First-principles data

## gaseous LaCp2, name: bis(cyclopentadienyl)lanthanum
binary-encounter-Bethe (BEB) theory on G0W0 levels//ωB97X-D3(BJ) results
remark: not checked against measurements
total electron-impact ionization cross section at 50 eV: 32.4 Å²
total electron-impact ionization cross section at 70 eV: 33.0 Å²
total electron-impact ionization cross section at 100 eV: 31.3 Å²
total electron-impact ionization cross section at 200 eV: 24.0 Å²
total electron-impact ionization cross section at 500 eV: 13.7 Å²
total electron-impact ionization cross section at 1000 eV: 8.23 Å²

## gaseous SiMe2(iBu), name: isobutyldimethylsilicon
binary-encounter-Bethe (BEB) theory on G0W0 levels//ωB97X-D3(BJ) results
remark: not checked against measurements
total electron-impact ionization cross section at 50 eV: 21.5 Å²
total electron-impact ionization cross section at 70 eV: 22.3 Å²
total electron-impact ionization cross section at 100 eV: 21.3 Å²
total electron-impact ionization cross section at 200 eV: 16.5 Å²
total electron-impact ionization cross section at 500 eV: 9.43 Å²
total electron-impact ionization cross section at 1000 eV: 5.66 Å²

## gaseous Mo(O)Me, name: methyloxomolybdenum
binary-encounter-Bethe (BEB) theory on G0W0 levels//ωB97X-D3(BJ) results
remark: not checked against measurements
total electron-impact ionization cross section at 50 eV: 10.1 Å²
total electron-impact ionization cross section at 70 eV: 10.6 Å²
total electron-impact ionization cross section at 100 eV: 10.3 Å²
total electron-impact ionization cross section at 200 eV: 8.29 Å²
total electron-impact ionization cross section at 500 eV: 4.93 Å²
total electron-impact ionization cross section at 1000 eV: 3.01 Å²

## gaseous YCp2, name: bis(cyclopentadienyl)yttrium
binary-encounter-Bethe (BEB) theory on G0W0 levels//ωB97X-D3(BJ) results
remark: not checked against measurements
total electron-impact ionization cross section at 50 eV: 29.4 Å²
total electron-impact ionization cross section at 70 eV: 30.3 Å²
total electron-impact ionization cross section at 100 eV: 28.8 Å²
total electron-impact ionization cross section at 200 eV: 22.3 Å²
total electron-impact ionization cross section at 500 eV: 12.9 Å²
total electron-impact ionization cross section at 1000 eV: 7.74 Å²

## gaseous PhNHMe, name: N-methylaniline
binary-encounter-Bethe (BEB) theory on G0W0 levels//ωB97X-D3(BJ) results
remark: not checked against measurements
total electron-impact ionization cross section at 50 eV: 19.0 Å²
total electron-impact ionization cross section at 70 eV: 20.0 Å²
total electron-impact ionization cross section at 100 eV: 19.3 Å²
total electron-impact ionization cross section at 200 eV: 15.2 Å²
total electron-impact ionization cross section at 500 eV: 8.88 Å²
total electron-impact ionization cross section at 1000 eV: 5.37 Å²

## gaseous CoCp(CO)(py), name: carbonyl(cyclopentadienyl)(pyridine)cobalt
binary-encounter-Bethe (BEB) theory on G0W0 levels//ωB97X-D3(BJ) results
remark: not checked against measurements; a ground state's spin is unsure
total electron-impact ionization cross section at 50 eV: 30.8 Å²
total electron-impact ionization cross section at 70 eV: 33.1 Å²
total electron-impact ionization cross section at 100 eV: 32.9 Å²
total electron-impact ionization cross section at 200 eV: 27.2 Å²
total electron-impact ionization cross section at 500 eV: 16.7 Å²
total electron-impact ionization cross section at 1000 eV: 10.3 Å²